Calculated properties

| formula | space group | functional | calculated widest band gap in the vicinity of the Fermi level [eV] | calculated E_LUMO − E_HOMO [eV] |
|---|---|---|---|---|
| monoclinic Ge₃Si₁₀Sn | Cm | HISS | 1.002 | 1.002 |
| GeSi5 | Cc | HSE06 | 1.159 | 1.159 |